Calculated properties

A Si–O defect pair (SiAl–ON) in wurtzite AlN (No. 186) (charge-state-specific ground-state geometry) was studied in HSE (remark: not checked against measurements), where its E(0/1−) - E_VBM equals 5.57 eV, its linear pressure coefficient of ε(0/-1) − E_VBM equals 6 meV/GPa and its rate of change with pressure of E_C − E_T for the (0/-1) level equals 38 meV/GPa.
Within r2SCAN+rVV10 on r2SCAN geometries, an extra Zn atom in borosilicate glass with four B to 15 Si (lowest-energy site per supercell, averaged over supercells) (remark: not checked against measurements; the glass is a bond-switching model) is found to have an E(2+/1+) - E_VBM of 2.20 eV and an E(1+/0) - E_VBM of 2.31 eV.
Within HSE, N on O's site in amorphous In-Ga-Zn oxide (In:Ga:Zn = 2:3:1) (at an O site originally bonded to Ga at 1.84 Å, Ga at 1.87 Å, In at 2.07 Å) (remark: a learned potential made the glass; not checked against measurements, and a related check on crystals missed; one site in one model) is found to have an E(1+/1−) - E_VBM of 1.33 eV.
The Ga–vacancy pair (VSi–GaSi) in c-Si (net spin moment: 1 μB for charge 0, 2 μB for charge -1) was studied in HISS (remark: the spin is unsure; this method missed its lab check), where its E(0/1−) - E_VBM equals 0.80 eV and its E_CBM - E(0/1−) equals 0.61 eV.
Within G₀W₀@r2SCAN + r2SCAN relaxation energies, a Pd-for-Si substitution (PdSi) in Si2ON2 (No. 36) (remark: less sure for a partly filled d or f shell; a charge may not be stable; the carriers may be the host's own; the host's gap may be too narrow; a doubtful quasiparticle; not converged with the cell's size; not checked against measurements) is found to have an E(2+/1+) - E_VBM of 0.14 eV.
An interstitial N atom (N_i) in cubic Dy2O3 was studied in r2SCAN with HSE06 band edges (remark: a lower state may be missing; the guest may have taken a host atom's site; the host's gap may be too narrow; 4f levels left out), where its E(1−/3−) - E_VBM equals 3.41 eV and its E_CBM - E(1−/3−) equals 2.04 eV.
Within r2SCAN+rVV10, Mo substituting for B in free-standing single-layer h-BN (remark: the electrons may not be bound; such values missed their lab check) is found to have an E(0/1−) - E_VBM of 4.59 eV and a position of the 0/-1 defect transition level relative to E_vac of -1.45 eV.
Within DD-RSH-CAM + a hydrogenic model with r2SCAN's band mass, a N-for-O substitution (NO) in alpha-SnO (remark: an unsure finite-size correction; the host's gap may be too wide; this method missed its lab check) is found to have an E(0/1−) - E_VBM of 0.11 eV and an E_CBM - E(0/1−) of 0.39 eV.
An interstitial Mg atom (Mg_i) in α-Si3N4 was studied in HSE (remark: a lower state may be missing; the host's gap may be too narrow; this method missed its lab check), where its E(2+/0) - E_VBM equals 4.19 eV and its E_CBM - E(2+/0) equals 1.95 eV.
Within r2SCAN+rVV10, monolayer 1T-SnSe2 (free-standing) containing O2_Se (remark: the same atoms are lower as another defect; such values missed their lab check) is found to have an E(2+/0) - E_VBM of -0.10 eV, an E_CBM - E(2+/0) of 1.20 eV and a position of the +2/0 defect transition level relative to E_vac of -6.43 eV.
Within dielectric-dependent range-separated hybrid r2SCAN, monolayer 1T-ZrSe2 (free-standing) containing O2_Se (remark: the same atoms are lower as another defect; such values missed their lab check) is found to have an E(0/2−) - E_VBM of 0.95 eV, an E_CBM - E(0/2−) of 0.87 eV and a position of the 0/-2 defect transition level relative to E_vac of -5.55 eV.
A C-for-O substitution (CO) in rock-salt MgO was studied in r2SCAN with HSE06 band edges (remark: the host's gap may be too narrow), where its E(1+/0) - E_VBM equals 2.63 eV, its E_CBM - E(1+/0) equals 3.91 eV, its E(0/1−) - E_VBM equals 3.88 eV, its E_CBM - E(0/1−) equals 2.66 eV, its E(1−/2−) - E_VBM equals 5.12 eV and its E_CBM - E(1−/2−) equals 1.42 eV.
Within r2SCAN+rVV10, Be_In defect in a free-standing InSe monolayer (remark: such values missed their lab check) is found to have an E(1+/0) - E_VBM of 0.70 eV, an E_CBM - E(1+/0) of 1.37 eV, a position of the +1/0 defect transition level relative to E_vac of -5.57 eV, an E(0/1−) - E_VBM of 1.03 eV, an E_CBM - E(0/1−) of 1.04 eV and a position of the 0/-1 defect transition level relative to E_vac of -5.24 eV.
Ru_i in amorphous La2O3 (lowest-energy site per supercell, averaged over supercells) was studied in r2SCAN+rVV10 on r2SCAN geometries (remark: not checked against measurements; a learned potential made the glass; charge or spin leaves the guest in some cells), where its E(0/1−) - E_VBM equals 3.12 eV.
A Mn-for-Sn substitution (MnSn) in rutile SnO2 (No. 136) was studied in HSE (remark: less sure for a partly filled d or f shell; the host's gap may be too narrow; this method missed its lab check), where its E(0/1−) - E_VBM equals 2.34 eV and its E_CBM - E(0/1−) equals 0.52 eV.
Within HSE, a vacancy–C defect pair (VAs–CAs) in zinc-blende GaAs (No. 216) (charge-state-specific ground-state geometry) (remark: the pair may not be bound) is found to have an E(0/2−) - E_VBM of 1.14 eV, a linear pressure coefficient of ε(0/-2) − E_VBM of -44 meV/GPa and a rate of change with pressure of E_C − E_T for the (0/-2) level of 161 meV/GPa.